Relaxed structures from a DFT study of Mo(N(CH3)2)4 adsorbed on Mo(321) precovered with 10.8 H per nm²

They can include metastable forms and reference structures, such as a clean host or a free molecule. Learned potentials proposed many of the starting structures, and made any amorphous part.

A slab (C8H42Mo100N4), relaxed in rev-vdW-DF2 with the first 45 atoms held:
154
Lattice="13.6343 0 0 -5.9991 12.2436 0 0 0 30" pbc="T T F"
Mo 0 0 6
Mo 2.363 1.36 6
Mo 4.727 2.721 6
Mo 7.09 4.081 6
Mo 9.453 5.442 6
Mo -1.818 6.802 6
Mo 0.545 8.162 6
Mo 2.909 9.523 6
Mo 5.272 10.883 6
Mo 9.271 0.291 6.841
Mo 11.635 1.652 6.841
Mo 0.364 3.012 6.841
Mo 2.727 4.373 6.841
Mo 5.09 5.733 6.841
Mo 7.453 7.093 6.841
Mo -3.818 8.454 6.841
Mo -1.454 9.814 6.841
Mo 0.909 11.175 6.841
Mo 4.908 0.583 7.683
Mo 7.272 1.943 7.683
Mo 9.635 3.304 7.683
Mo -1.636 4.664 7.683
Mo 0.727 6.025 7.683
Mo 3.09 7.385 7.683
Mo 5.454 8.745 7.683
Mo 7.817 10.106 7.683
Mo -3.454 11.466 7.683
Mo 0.545 0.875 8.525
Mo 2.909 2.235 8.525
Mo 5.272 3.595 8.525
Mo 7.635 4.956 8.525
Mo 9.998 6.316 8.525
Mo -1.272 7.677 8.525
Mo 1.091 9.037 8.525
Mo 3.454 10.397 8.525
Mo 5.817 11.758 8.525
Mo 9.817 1.166 9.366
Mo 12.18 2.526 9.366
Mo 0.909 3.887 9.366
Mo 3.272 5.247 9.366
Mo 5.636 6.608 9.366
Mo 7.999 7.968 9.366
Mo -3.272 9.328 9.366
Mo -0.909 10.689 9.366
Mo 1.454 12.049 9.366
Mo 3.091 0.117 10.219
Mo 5.449 1.474 10.223
Mo 7.814 2.83 10.205
Mo 10.191 4.186 10.2
Mo -1.087 5.554 10.224
Mo 1.28 6.913 10.214
Mo 3.638 8.278 10.225
Mo 5.992 9.649 10.221
Mo -5.279 11.003 10.224
Mo 1.663 9.927 11.031
Mo 12.354 0.422 11.095
Mo 1.122 1.787 11.058
Mo 3.481 3.132 11.069
Mo 5.839 4.506 11.05
Mo 8.212 5.846 11.052
Mo -3.071 7.224 11.054
Mo -0.699 8.584 11.058
Mo 4.027 11.307 11.081
Mo 8.013 0.693 11.847
Mo 10.353 2.053 11.891
Mo -0.903 3.412 11.888
Mo 1.486 4.792 11.905
Mo 3.831 6.134 11.9
Mo 6.198 7.502 11.894
Mo 8.538 8.846 11.864
Mo -2.714 10.227 11.89
Mo -0.348 11.579 11.877
Mo 6.068 2.309 12.746
Mo 8.414 3.715 12.723
Mo -0.5 6.399 12.733
Mo 4.221 9.15 12.746
Mo -4.686 11.844 12.749
Mo 3.689 0.954 12.797
Mo 10.776 5.013 12.787
Mo 1.869 7.794 12.787
Mo 6.543 10.482 12.798
Mo 12.867 1.339 13.492
Mo 1.619 2.615 13.535
Mo 4.037 3.963 13.527
Mo 6.397 5.319 13.521
Mo 8.752 6.707 13.534
Mo -2.542 8.047 13.485
Mo -0.22 9.438 13.455
Mo 2.158 10.841 13.508
Mo 4.42 12.131 13.749
H 6.306 11.872 14.123
H 1.52 9.153 14.239
H 0.943 0.897 14.267
Mo 8.549 1.611 14.313
H 3.348 2.294 14.283
H 5.742 3.572 14.277
Mo -0.341 4.215 14.316
H 8.115 4.934 14.282
Mo 1.957 5.529 14.328
H 10.476 6.316 14.284
Mo 4.372 6.909 14.257
H -0.85 7.712 14.265
Mo 6.7 8.227 14.279
Mo -4.522 9.646 14.284
Mo -2.248 10.937 14.255
Mo 6.241 0.05 14.397
Mo 10.97 2.983 14.365
H 4.338 0.485 14.647
H 2.482 7.314 14.698
H 7.186 10.026 14.671
H 1.389 3.789 15.102
H 3.682 5.221 15.112
H 6.031 6.594 15.145
H 8.423 7.93 15.136
H 0.343 5.732 15.27
H 4.511 9.437 15.64
H -3.461 10.494 15.632
H -1.464 3.634 15.697
N 4.514 11.568 15.915
H 9.819 3.776 16.127
H 6.432 2.792 16.243
H 2.986 10.085 16.16
Mo 2.492 12.174 16.234
H 0.687 9.588 16.308
C 4.109 10.23 16.316
H 11.992 0.764 16.411
N 8.452 2.152 16.356
N 0.312 11.685 16.45
H 10.576 2.131 16.49
H 6.523 11.322 16.549
H 7.598 4.077 16.574
H -1.012 10.023 16.62
C 9.716 2.802 16.689
C 5.67 12.003 16.716
C 7.348 3.024 16.796
C 0.04 10.293 16.848
H 5.436 1.325 16.939
C 5.483 0.298 17.318
H -1.551 12.154 17.348
H 4.365 10.01 17.363
H 9.821 3.104 17.749
H 5.415 12.008 17.792
H 7.153 2.934 17.88
H 0.18 10.163 17.936
H 5.886 0.322 18.347
N 2.621 12.163 18.275
H 2.37 10.045 18.358
H 8.689 1.974 18.787
C 2.516 10.91 19.014
C 8.689 0.989 19.252
H 3.429 10.727 19.619
H 1.668 10.94 19.728
H 9.605 0.903 19.872
H 7.832 0.946 19.956

A slab (C8H42Mo100N4), relaxed in rev-vdW-DF2 with the first 45 atoms held:
154
Lattice="13.6343 0 0 -5.9991 12.2436 0 0 0 30" pbc="T T F"
Mo 0 0 6
Mo 2.363 1.36 6
Mo 4.727 2.721 6
Mo 7.09 4.081 6
Mo 9.453 5.442 6
Mo -1.818 6.802 6
Mo 0.545 8.162 6
Mo 2.909 9.523 6
Mo 5.272 10.883 6
Mo 9.271 0.291 6.841
Mo 11.635 1.652 6.841
Mo 0.364 3.012 6.841
Mo 2.727 4.373 6.841
Mo 5.09 5.733 6.841
Mo 7.453 7.093 6.841
Mo -3.818 8.454 6.841
Mo -1.454 9.814 6.841
Mo 0.909 11.175 6.841
Mo 4.908 0.583 7.683
Mo 7.272 1.943 7.683
Mo 9.635 3.304 7.683
Mo -1.636 4.664 7.683
Mo 0.727 6.025 7.683
Mo 3.09 7.385 7.683
Mo 5.454 8.745 7.683
Mo 7.817 10.106 7.683
Mo -3.454 11.466 7.683
Mo 0.545 0.875 8.525
Mo 2.909 2.235 8.525
Mo 5.272 3.595 8.525
Mo 7.635 4.956 8.525
Mo 9.998 6.316 8.525
Mo -1.272 7.677 8.525
Mo 1.091 9.037 8.525
Mo 3.454 10.397 8.525
Mo 5.817 11.758 8.525
Mo 9.817 1.166 9.366
Mo 12.18 2.526 9.366
Mo 0.909 3.887 9.366
Mo 3.272 5.247 9.366
Mo 5.636 6.608 9.366
Mo 7.999 7.968 9.366
Mo -3.272 9.328 9.366
Mo -0.909 10.689 9.366
Mo 1.454 12.049 9.366
Mo 3.091 0.112 10.21
Mo 5.45 1.467 10.212
Mo 7.815 2.824 10.208
Mo 10.185 4.196 10.208
Mo -1.085 5.558 10.227
Mo 1.271 6.92 10.223
Mo 3.632 8.276 10.22
Mo 5.994 9.641 10.219
Mo -5.276 10.999 10.21
Mo 8.209 5.852 11.039
Mo 12.375 0.43 11.057
Mo 1.118 1.781 11.056
Mo 3.487 3.131 11.057
Mo 5.845 4.496 11.054
Mo -3.069 7.23 11.068
Mo -0.696 8.584 11.071
Mo 1.666 9.941 11.077
Mo 3.998 11.303 11.085
Mo 7.988 0.673 11.862
Mo 10.344 2.058 11.866
Mo -0.9 3.417 11.899
Mo 1.487 4.776 11.907
Mo 3.823 6.125 11.861
Mo 6.195 7.484 11.888
Mo 8.538 8.851 11.876
Mo -2.725 10.23 11.897
Mo -0.334 11.576 11.875
Mo 6.07 2.303 12.745
Mo 4.233 9.117 12.744
Mo 6.572 10.459 12.742
Mo -4.71 11.839 12.738
Mo 3.674 0.929 12.758
Mo 8.421 3.676 12.761
Mo 10.771 5.028 12.768
Mo -0.505 6.414 12.785
Mo 1.874 7.77 12.77
Mo 12.865 1.282 13.502
Mo 1.628 2.581 13.542
Mo 4.042 3.942 13.518
Mo 6.381 5.348 13.487
Mo -2.555 8.076 13.494
Mo -0.222 9.479 13.474
Mo 4.497 12.227 13.494
Mo 8.721 6.718 13.552
Mo 2.109 10.852 13.824
H 4.005 10.464 14.092
H 1.483 9.073 14.198
H 6.208 11.816 14.244
H 0.944 0.856 14.277
Mo 8.597 1.584 14.344
H 3.373 2.21 14.265
Mo 10.985 2.902 14.334
H 5.76 3.568 14.261
Mo -0.366 4.185 14.278
H 8.094 4.957 14.278
Mo 2 5.505 14.315
H 10.452 6.322 14.275
Mo 4.414 6.924 14.285
H -0.865 7.807 14.298
Mo 6.716 8.257 14.336
Mo -4.599 9.661 14.315
Mo -2.27 11.002 14.262
Mo 6.144 0.175 14.409
H 2.502 7.27 14.7
H 0.191 5.952 14.792
H 1.347 3.826 15.132
H 3.715 5.191 15.102
H 8.457 7.816 15.132
H 7.419 9.755 15.316
H -1.647 3.867 15.633
H -3.601 10.67 15.569
H 5.499 7.68 15.666
H 5.142 2.178 16.076
H 4.385 9.567 16.104
N 2.472 10.482 16.085
H 6.972 3.177 16.33
H 4.428 11.326 16.254
H 2.223 8.407 16.426
H 0.704 9.325 16.374
H -1.211 10.369 16.353
N 5.532 0.129 16.462
N 8.682 1.911 16.466
Mo 7.668 0.069 16.551
C 3.869 10.428 16.566
H 3.771 1.279 16.74
C 1.745 9.357 16.719
C 4.864 1.406 16.807
H 10.567 2.845 16.76
H 8.476 3.995 16.801
H 10.592 1.066 16.918
C 7.885 3.071 16.928
C 9.994 1.961 17.129
C -1.124 11.199 17.087
H -2.135 11.458 17.434
H 3.909 10.31 17.662
H 5.125 1.772 17.814
H 1.773 9.445 17.82
H -0.553 10.793 17.935
H 7.62 2.955 17.996
H 9.896 2.098 18.221
N 7.479 0.06 18.583
H 3.597 12.086 18.694
H 5.421 0.318 19.082
C 2.72 12.193 19.344
C 6.405 0.245 19.547
H 8.884 0.835 19.992
H 2.693 11.308 20.01
H 6.565 1.164 20.147
H 0.375 11.645 20.266

A slab (C8H42Mo100N4), relaxed in rev-vdW-DF2 with the first 45 atoms held:
154
Lattice="13.6343 0 0 -5.9991 12.2436 0 0 0 30" pbc="T T F"
Mo 0 0 6
Mo 2.363 1.36 6
Mo 4.727 2.721 6
Mo 7.09 4.081 6
Mo 9.453 5.442 6
Mo -1.818 6.802 6
Mo 0.545 8.162 6
Mo 2.909 9.523 6
Mo 5.272 10.883 6
Mo 9.271 0.291 6.841
Mo 11.635 1.652 6.841
Mo 0.364 3.012 6.841
Mo 2.727 4.373 6.841
Mo 5.09 5.733 6.841
Mo 7.453 7.093 6.841
Mo -3.818 8.454 6.841
Mo -1.454 9.814 6.841
Mo 0.909 11.175 6.841
Mo 4.908 0.583 7.683
Mo 7.272 1.943 7.683
Mo 9.635 3.304 7.683
Mo -1.636 4.664 7.683
Mo 0.727 6.025 7.683
Mo 3.09 7.385 7.683
Mo 5.454 8.745 7.683
Mo 7.817 10.106 7.683
Mo -3.454 11.466 7.683
Mo 0.545 0.875 8.525
Mo 2.909 2.235 8.525
Mo 5.272 3.595 8.525
Mo 7.635 4.956 8.525
Mo 9.998 6.316 8.525
Mo -1.272 7.677 8.525
Mo 1.091 9.037 8.525
Mo 3.454 10.397 8.525
Mo 5.817 11.758 8.525
Mo 9.817 1.166 9.366
Mo 12.18 2.526 9.366
Mo 0.909 3.887 9.366
Mo 3.272 5.247 9.366
Mo 5.636 6.608 9.366
Mo 7.999 7.968 9.366
Mo -3.272 9.328 9.366
Mo -0.909 10.689 9.366
Mo 1.454 12.049 9.366
Mo 3.091 0.115 10.222
Mo 5.449 1.473 10.224
Mo 7.811 2.829 10.21
Mo 10.187 4.185 10.2
Mo -1.095 5.552 10.222
Mo 1.275 6.912 10.204
Mo 3.64 8.273 10.212
Mo 5.995 9.65 10.223
Mo -5.274 11 10.223
Mo 1.122 1.776 11.049
Mo 8.214 5.847 11.048
Mo 1.666 9.931 11.034
Mo 12.355 0.422 11.102
Mo 3.474 3.133 11.07
Mo 5.831 4.513 11.052
Mo -3.069 7.221 11.056
Mo -0.702 8.584 11.058
Mo 4.029 11.309 11.084
Mo 8.006 0.686 11.862
Mo 10.353 2.048 11.898
Mo -0.906 3.411 11.893
Mo 1.47 4.777 11.867
Mo 3.817 6.131 11.873
Mo 6.203 7.495 11.896
Mo 8.548 8.848 11.867
Mo -2.712 10.219 11.898
Mo -0.349 11.573 11.88
Mo 6.062 2.302 12.748
Mo 8.407 3.719 12.714
Mo -0.498 6.379 12.738
Mo 4.224 9.089 12.734
Mo 3.693 0.943 12.805
Mo 10.77 5.008 12.791
Mo 1.867 7.754 12.762
Mo 6.578 10.481 12.797
Mo -4.682 11.849 12.758
Mo 12.878 1.334 13.492
Mo 1.626 2.655 13.539
Mo 4.005 4.005 13.498
Mo 6.33 5.347 13.492
Mo -2.546 8.03 13.486
Mo -0.202 9.406 13.463
Mo 2.134 10.828 13.53
Mo 8.705 6.711 13.553
Mo 4.441 12.172 13.775
H 3.886 10.345 14.123
H 6.315 11.87 14.149
H 5.706 3.585 14.246
H 1.536 9.061 14.248
H 0.967 0.921 14.256
Mo 8.543 1.631 14.322
H 3.358 2.306 14.258
Mo -0.317 4.228 14.331
H 8.063 4.953 14.252
Mo 2.007 5.601 14.335
H 10.455 6.309 14.277
Mo 4.343 6.919 14.321
H -0.846 7.69 14.262
Mo 6.697 8.238 14.286
Mo -4.534 9.632 14.303
Mo -2.24 10.917 14.256
Mo 6.253 0.053 14.418
Mo 10.964 2.997 14.367
H 4.336 0.467 14.648
H 7.216 10.022 14.773
H 1.381 3.744 15.132
H 8.409 7.903 15.158
H 0.391 5.685 15.338
H 5.516 7.661 15.639
H -3.441 10.461 15.636
H -1.466 3.638 15.694
H 3.072 6.491 15.653
H 4.614 9.604 15.931
H 9.743 3.901 16.031
N 4.506 11.752 16.021
H 6.349 2.827 16.198
Mo 8.475 0.058 16.315
N 8.391 2.274 16.333
H 11.967 1.004 16.404
H 0.766 9.637 16.359
H 3.046 10.218 16.353
H 10.509 2.297 16.54
H 7.463 4.173 16.463
C 4.156 10.423 16.514
N 0.313 11.719 16.481
H -0.954 10.012 16.627
H 6.533 11.582 16.619
C 9.634 2.967 16.657
C 7.256 3.122 16.735
C 11.669 0.012 16.769
C 0.082 10.321 16.881
H 5.389 1.342 16.953
C 5.436 0.312 17.323
H -1.592 12.149 17.311
H 4.394 10.304 17.581
H 9.7 3.347 17.695
H 7.068 3.076 17.823
H 11.439 0.07 17.85
H 0.198 10.199 17.973
N 8.551 0.16 18.343
H 5.798 0.333 18.368
H 2.33 10.286 18.496
H 8.64 2.231 18.785
C 2.426 11.177 19.125
C 8.575 1.265 19.282
H 3.31 11.036 19.78
H 1.542 11.221 19.792
H 7.667 1.269 19.921
H 9.441 1.175 19.968

A slab (C8H42Mo100N4), relaxed in rev-vdW-DF2 with the first 45 atoms held:
154
Lattice="13.6343 0 0 -5.9991 12.2436 0 0 0 30" pbc="T T F"
Mo 0 0 6
Mo 2.363 1.36 6
Mo 4.727 2.721 6
Mo 7.09 4.081 6
Mo 9.453 5.442 6
Mo -1.818 6.802 6
Mo 0.545 8.162 6
Mo 2.909 9.523 6
Mo 5.272 10.883 6
Mo 9.271 0.291 6.841
Mo 11.635 1.652 6.841
Mo 0.364 3.012 6.841
Mo 2.727 4.373 6.841
Mo 5.09 5.733 6.841
Mo 7.453 7.093 6.841
Mo -3.818 8.454 6.841
Mo -1.454 9.814 6.841
Mo 0.909 11.175 6.841
Mo 4.908 0.583 7.683
Mo 7.272 1.943 7.683
Mo 9.635 3.304 7.683
Mo -1.636 4.664 7.683
Mo 0.727 6.025 7.683
Mo 3.09 7.385 7.683
Mo 5.454 8.745 7.683
Mo 7.817 10.106 7.683
Mo -3.454 11.466 7.683
Mo 0.545 0.875 8.525
Mo 2.909 2.235 8.525
Mo 5.272 3.595 8.525
Mo 7.635 4.956 8.525
Mo 9.998 6.316 8.525
Mo -1.272 7.677 8.525
Mo 1.091 9.037 8.525
Mo 3.454 10.397 8.525
Mo 5.817 11.758 8.525
Mo 9.817 1.166 9.366
Mo 12.18 2.526 9.366
Mo 0.909 3.887 9.366
Mo 3.272 5.247 9.366
Mo 5.636 6.608 9.366
Mo 7.999 7.968 9.366
Mo -3.272 9.328 9.366
Mo -0.909 10.689 9.366
Mo 1.454 12.049 9.366
Mo 3.092 0.115 10.22
Mo 5.449 1.474 10.225
Mo 7.812 2.829 10.205
Mo 10.189 4.185 10.202
Mo -1.094 5.555 10.222
Mo 1.278 6.912 10.204
Mo 3.64 8.278 10.213
Mo 5.992 9.65 10.223
Mo -5.278 11 10.226
Mo 5.837 4.508 11.048
Mo 1.674 9.931 11.036
Mo 12.354 0.425 11.098
Mo 1.122 1.779 11.051
Mo 3.476 3.135 11.068
Mo 8.211 5.843 11.054
Mo -3.07 7.224 11.053
Mo -0.702 8.585 11.056
Mo 4.028 11.307 11.091
Mo 8.012 0.69 11.857
Mo 10.352 2.046 11.898
Mo -0.901 3.412 11.892
Mo 1.471 4.782 11.869
Mo 3.826 6.134 11.895
Mo 6.201 7.501 11.899
Mo 8.538 8.845 11.867
Mo -2.71 10.22 11.894
Mo -0.343 11.571 11.878
Mo 6.063 2.308 12.742
Mo 8.404 3.721 12.72
Mo -0.492 6.384 12.734
Mo 3.689 0.938 12.796
Mo 10.776 5.006 12.789
Mo 1.867 7.777 12.755
Mo 4.21 9.146 12.764
Mo 6.559 10.504 12.793
Mo -4.685 11.848 12.751
Mo 12.874 1.34 13.49
Mo 1.62 2.647 13.539
Mo 4.004 3.978 13.499
Mo 6.343 5.329 13.534
Mo 8.756 6.697 13.53
Mo -2.537 8.038 13.483
Mo -0.198 9.415 13.464
Mo 2.16 10.827 13.529
Mo 4.415 12.145 13.76
H 6.295 11.876 14.146
H 0.961 0.92 14.255
Mo 8.537 1.636 14.316
H 3.352 2.29 14.259
H 5.699 3.576 14.266
Mo -0.323 4.224 14.331
H 8.094 4.949 14.259
Mo 1.997 5.58 14.333
H 10.477 6.309 14.285
Mo 4.302 6.871 14.265
H -0.841 7.697 14.264
Mo 6.705 8.243 14.306
H 1.54 9.068 14.257
Mo -4.529 9.639 14.281
Mo -2.237 10.927 14.252
Mo 6.247 0.058 14.398
Mo 10.973 3.002 14.365
H 4.338 0.482 14.635
H 4.844 8.697 14.578
H 7.201 10.024 14.709
H 1.383 3.758 15.134
H 6.033 6.571 15.127
H 8.412 7.915 15.114
H 0.374 5.702 15.319
H 3.056 6.494 15.631
H -3.46 10.486 15.621
H -1.449 3.614 15.701
H 9.782 3.875 16.035
H 4.495 9.554 16.015
N 4.465 11.703 15.996
H 6.38 2.878 16.206
Mo 8.445 0.051 16.294
N 8.406 2.268 16.333
H 2.94 10.232 16.316
H 11.967 0.917 16.369
H 0.657 9.654 16.363
H 10.527 2.253 16.524
H 7.527 4.187 16.509
C 4.049 10.416 16.534
N 0.271 11.75 16.466
H -1.055 10.087 16.6
H 6.481 11.483 16.616
C 9.664 2.936 16.654
C 5.637 12.183 16.747
C 7.292 3.135 16.753
H 5.389 1.401 16.9
C -0.012 10.363 16.87
C 5.41 0.377 17.289
H -1.628 12.241 17.276
H 4.236 10.341 17.615
H 9.744 3.31 17.692
H 11.399 0.021 17.825
H 7.1 3.065 17.839
H 0.078 10.242 17.963
N 8.514 0.132 18.332
H 5.765 0.408 18.335
H 2.193 10.271 18.488
H 8.712 2.195 18.779
C 2.312 11.161 19.115
C 8.586 1.234 19.273
H 3.168 10.983 19.797
H 1.412 11.248 19.756
H 7.671 1.289 19.901
H 9.436 1.097 19.972

A slab (C8H42Mo100N4, net moment 0.6 μB), relaxed in rev-vdW-DF2 with the first 45 atoms held:
154
Lattice="13.6343 0 0 -5.9991 12.2436 0 0 0 30" pbc="T T F"
Mo 0 0 6
Mo 2.363 1.36 6
Mo 4.727 2.721 6
Mo 7.09 4.081 6
Mo 9.453 5.442 6
Mo -1.818 6.802 6
Mo 0.545 8.162 6
Mo 2.909 9.523 6
Mo 5.272 10.883 6
Mo 9.271 0.291 6.841
Mo 11.635 1.652 6.841
Mo 0.364 3.012 6.841
Mo 2.727 4.373 6.841
Mo 5.09 5.733 6.841
Mo 7.453 7.093 6.841
Mo -3.818 8.454 6.841
Mo -1.454 9.814 6.841
Mo 0.909 11.175 6.841
Mo 4.908 0.583 7.683
Mo 7.272 1.943 7.683
Mo 9.635 3.304 7.683
Mo -1.636 4.664 7.683
Mo 0.727 6.025 7.683
Mo 3.09 7.385 7.683
Mo 5.454 8.745 7.683
Mo 7.817 10.106 7.683
Mo -3.454 11.466 7.683
Mo 0.545 0.875 8.525
Mo 2.909 2.235 8.525
Mo 5.272 3.595 8.525
Mo 7.635 4.956 8.525
Mo 9.998 6.316 8.525
Mo -1.272 7.677 8.525
Mo 1.091 9.037 8.525
Mo 3.454 10.397 8.525
Mo 5.817 11.758 8.525
Mo 9.817 1.166 9.366
Mo 12.18 2.526 9.366
Mo 0.909 3.887 9.366
Mo 3.272 5.247 9.366
Mo 5.636 6.608 9.366
Mo 7.999 7.968 9.366
Mo -3.272 9.328 9.366
Mo -0.909 10.689 9.366
Mo 1.454 12.049 9.366
Mo 3.086 0.113 10.222
Mo 5.449 1.474 10.221
Mo 7.812 2.833 10.219
Mo 10.176 4.194 10.22
Mo -1.094 5.555 10.221
Mo 1.269 6.916 10.222
Mo 3.632 8.276 10.223
Mo 5.995 9.636 10.223
Mo -5.277 10.997 10.222
Mo 12.382 0.42 11.066
Mo 1.111 1.781 11.067
Mo 3.473 3.141 11.066
Mo 5.838 4.502 11.066
Mo 8.201 5.862 11.065
Mo -3.069 7.223 11.065
Mo -0.705 8.584 11.068
Mo 1.657 9.943 11.066
Mo 4.02 11.303 11.067
Mo 7.997 0.687 11.873
Mo 10.361 2.049 11.873
Mo -0.909 3.409 11.875
Mo 1.455 4.768 11.877
Mo 3.818 6.129 11.876
Mo 6.181 7.489 11.876
Mo 8.545 8.848 11.875
Mo -2.728 10.211 11.875
Mo -0.365 11.572 11.877
Mo 3.674 0.915 12.775
Mo 6.037 2.276 12.769
Mo 8.403 3.634 12.772
Mo 10.767 4.997 12.771
Mo -0.503 6.356 12.777
Mo 1.862 7.715 12.777
Mo 4.224 9.078 12.779
Mo 6.586 10.434 12.776
Mo -4.686 11.799 12.777
Mo 12.861 1.268 13.501
Mo 1.59 2.623 13.504
Mo 3.952 3.978 13.502
Mo 6.317 5.339 13.502
Mo 8.681 6.696 13.5
Mo -2.592 8.062 13.503
Mo -0.233 9.422 13.499
Mo 2.136 10.789 13.503
Mo 4.496 12.149 13.5
H 1.5 9.029 14.249
H 6.229 11.763 14.245
Mo 6.181 0.121 14.335
H 0.952 0.875 14.27
Mo 8.541 1.498 14.326
H 3.32 2.232 14.266
Mo 10.909 2.845 14.334
H 5.684 3.592 14.262
Mo -0.362 4.213 14.334
H 8.049 4.951 14.263
Mo 2.002 5.559 14.336
H 10.412 6.313 14.261
Mo 4.371 6.913 14.335
H -0.86 7.676 14.267
Mo 6.731 8.274 14.332
Mo -4.536 9.63 14.334
H 3.863 10.407 14.275
Mo -2.184 11.004 14.333
H 7.237 1.075 15.624
H 9.631 2.351 15.64
H -1.656 3.753 15.635
H 0.744 5.047 15.649
H -3.453 10.504 15.643
H -1.087 11.864 15.644
H 3.13 6.367 15.651
H 5.48 7.755 15.65
H 7.879 9.043 15.651
H 1.417 10.769 16.223
H 6.26 10.848 16.278
H 11.997 1.168 16.418
H 3.179 8.96 16.371
C 1.29 10.615 17.325
H 0.536 9.814 17.442
C 6.172 10.859 17.379
C 11.922 1.021 17.519
C 3.009 8.937 17.466
H 2.258 8.151 17.669
H 5.741 9.888 17.677
H 0.898 11.548 17.747
H 7.189 10.927 17.807
N 5.336 11.974 17.823
H 12.947 1.089 17.93
H 11.319 1.842 17.926
H 3.95 8.635 17.949
H 9.225 2.025 17.952
N 2.539 10.227 17.954
H 7.519 2.126 18.416
C 8.537 1.937 18.801
Mo 3.783 11.447 18.835
N 8.61 0.607 19.397
H 8.775 2.718 19.547
H 6.588 0.492 20.023
H 3.867 8.735 20.236
C 7.608 0.397 20.439
N 4.48 10.732 20.504
H 5.54 8.92 20.848
C 4.512 9.333 20.892
H 1.715 11.64 20.878
H 11.226 0.389 21.043
H 7.719 1.149 21.241
H 6.339 11.278 21.38
C 5.276 11.585 21.375
H 4.15 9.211 21.93
H 4.905 11.539 22.416

A slab (C8H42Mo100N4), relaxed in rev-vdW-DF2 with the first 45 atoms held:
154
Lattice="13.6343 0 0 -5.9991 12.2436 0 0 0 30" pbc="T T F"
Mo 0 0 6
Mo 2.363 1.36 6
Mo 4.727 2.721 6
Mo 7.09 4.081 6
Mo 9.453 5.442 6
Mo -1.818 6.802 6
Mo 0.545 8.162 6
Mo 2.909 9.523 6
Mo 5.272 10.883 6
Mo 9.271 0.291 6.841
Mo 11.635 1.652 6.841
Mo 0.364 3.012 6.841
Mo 2.727 4.373 6.841
Mo 5.09 5.733 6.841
Mo 7.453 7.093 6.841
Mo -3.818 8.454 6.841
Mo -1.454 9.814 6.841
Mo 0.909 11.175 6.841
Mo 4.908 0.583 7.683
Mo 7.272 1.943 7.683
Mo 9.635 3.304 7.683
Mo -1.636 4.664 7.683
Mo 0.727 6.025 7.683
Mo 3.09 7.385 7.683
Mo 5.454 8.745 7.683
Mo 7.817 10.106 7.683
Mo -3.454 11.466 7.683
Mo 0.545 0.875 8.525
Mo 2.909 2.235 8.525
Mo 5.272 3.595 8.525
Mo 7.635 4.956 8.525
Mo 9.998 6.316 8.525
Mo -1.272 7.677 8.525
Mo 1.091 9.037 8.525
Mo 3.454 10.397 8.525
Mo 5.817 11.758 8.525
Mo 9.817 1.166 9.366
Mo 12.18 2.526 9.366
Mo 0.909 3.887 9.366
Mo 3.272 5.247 9.366
Mo 5.636 6.608 9.366
Mo 7.999 7.968 9.366
Mo -3.272 9.328 9.366
Mo -0.909 10.689 9.366
Mo 1.454 12.049 9.366
Mo 3.092 0.118 10.228
Mo 5.455 1.469 10.213
Mo 7.817 2.838 10.206
Mo 10.178 4.203 10.216
Mo -1.088 5.56 10.225
Mo 1.283 6.914 10.22
Mo 3.635 8.273 10.21
Mo 6.005 9.634 10.21
Mo -5.258 10.997 10.21
Mo 1.667 9.944 11.05
Mo 4.02 11.307 11.045
Mo 12.395 0.411 11.06
Mo 1.118 1.783 11.059
Mo 3.487 3.142 11.059
Mo 5.852 4.491 11.069
Mo 8.18 5.859 11.109
Mo -3.077 7.221 11.059
Mo -0.704 8.582 11.053
Mo 6.179 7.491 11.847
Mo 8.012 0.693 11.892
Mo 10.37 2.058 11.893
Mo -0.909 3.428 11.908
Mo 1.478 4.794 11.896
Mo 3.892 6.123 11.891
Mo 8.54 8.858 11.898
Mo -2.718 10.211 11.91
Mo -0.345 11.572 11.898
Mo 6.045 2.356 12.722
Mo 1.884 7.761 12.733
Mo 4.248 9.119 12.729
Mo 6.6 10.537 12.726
Mo 3.684 0.984 12.767
Mo 8.376 3.714 12.754
Mo 10.73 5.092 12.766
Mo -0.544 6.418 12.772
Mo -4.695 11.853 12.79
Mo 12.928 1.273 13.528
Mo 1.641 2.643 13.512
Mo 4.062 4.025 13.481
Mo 8.656 6.733 13.522
Mo -2.606 8.094 13.49
Mo -0.145 9.389 13.516
Mo 2.22 10.74 13.515
Mo 4.566 12.143 13.515
Mo 6.396 5.327 13.806
H 3.345 2.312 14.233
Mo 1.989 5.578 14.208
Mo 6.164 0.065 14.284
H 0.999 0.977 14.303
Mo 8.511 1.46 14.281
Mo 10.877 2.853 14.287
Mo -0.407 4.196 14.319
H -0.892 7.748 14.262
Mo 6.773 8.375 14.301
H 1.555 9.004 14.279
Mo -4.498 9.688 14.332
H 3.933 10.371 14.265
Mo -2.172 10.98 14.324
H 6.281 11.762 14.28
Mo 4.318 6.918 14.351
H 6.622 1.879 14.566
H 9.013 3.297 14.562
H 11.339 4.681 14.648
H 4.345 0.504 14.743
H 0.141 5.951 14.746
H -3.969 11.457 14.791
H 10.219 1.153 15.089
H -1.066 2.507 15.108
H 1.32 3.875 15.092
H -0.46 10.634 15.098
H 1.887 12.002 15.076
H -2.806 9.301 15.164
H 5.15 2.788 15.628
H 3.439 8.556 15.576
H 4.148 4.304 15.79
N 6.267 4.574 15.91
H 9.881 6.493 15.911
C 5.062 3.766 16.134
Mo 6.447 6.765 16.215
H 7.335 2.766 16.29
H 8.328 4.247 16.349
H 4.826 9.942 16.293
H 8.847 8.761 16.427
N 6.729 8.989 16.369
H 8.231 10.497 16.38
C 3.378 7.979 16.536
C 7.347 3.835 16.586
N 4.326 6.854 16.571
H 2.34 7.617 16.638
H 6.17 11.016 16.649
C 8.054 9.461 16.766
C 5.77 10.003 16.835
C 9.603 6.391 16.974
H 4.896 3.532 17.205
N 8.18 6.547 17.153
H 9.947 5.392 17.314
H 3.579 8.711 17.336
H 2.992 5.515 17.578
H -3.46 7.145 17.555
H 7.189 3.854 17.684
C 3.95 6.044 17.745
H 8.186 9.546 17.865
H 5.584 9.906 17.924
H 4.719 5.305 17.989
C 7.8 6.543 18.554
H 3.825 6.707 18.62
H 6.705 6.699 18.669
H 8.048 5.584 19.052
H 8.296 7.362 19.112
